First-principles data

Formula & Case & Functional & Remark & Result \\
\hline
aqueous equilibrium [Ni(H2O)6]²⁺ + P2O7⁴⁻ ⇌ [Ni(P2O7)(H2O)4]²⁻ + 2 H2O & ligand, in any protonation state: pyrophosphate & ωB97M-V/SMD//B3LYP-D4 with no outer waters & this method missed its lab check; the method's mean absolute error on like measurements is 8.1 log units & binding constant expressed as log10 K at 25 °C 28.6; ΔG°_rxn(25 °C) -163.0 kJ/mol \\
reaction of [Ru(H$_2$O)$_6$]³⁺ with C$_4$H$_4$NO$_2$⁻ in water to give [Ru(C$_4$H$_4$NO$_2$)(H$_2$O)$_5$]²⁺ and H$_2$O & ligand, in any protonation state: succinimidate & ωB97M-V/C-PCM//B3LYP-D4 with no outer waters & the same calculation in ωB97M-V/SMD missed its lab check & binding constant expressed as log10 K at 25 °C 34.0 \\
reaction of [Ga(H$_2$O)$_6$]³⁺ with C$_7$H$_5$O$_2$⁻ in water to give [Ga(C$_7$H$_5$O$_2$)(H$_2$O)$_5$]²⁺ and H$_2$O & ligand, in any protonation state: benzoate & ωB97M-V/C-PCM//B3LYP-D4 with no outer waters & the same calculation in ωB97M-V/SMD missed its lab check & binding constant expressed as log10 K at 25 °C 22.1 \\
reaction [Pd(H$_2$O)$_4$]²⁺ + C$_2$H$_2$N$_3$⁻ ⇌ [Pd(C$_2$H$_3$N$_3$)(OH)(H$_2$O)$_2$]⁺ + H$_2$O in aqueous solution & ligand, in any protonation state: 1,2,4-triazole & ωB97M-V/SMD//B3LYP-D4 with 12 explicit outer waters plus a DLPNO-CCSD(T) correction found without them & the same calculation in ωB97M-V/SMD missed its lab check; the method's mean absolute error on like measurements is 2.3 log units; a structure keeps a stray imaginary mode & binding constant expressed as log10 K at 25 °C 15.7 \\